* anatase TiO<sub>2</sub> co-doped with 1 Y and 1 Sb on Ti sites per 16 formula units, lowest-energy config. found, stress σ = 0, s.g. C2, ideal anatase axes a ≤ b: LDA (remark: not checked against measurements; includes local shifts around the defects) average polar displacement of Ti along a 0.006 angstrom, site-averaged Ti polar displacement δ<sub>b</sub> 0.006 angstrom, average polar displacement of Ti along c 0.000 angstrom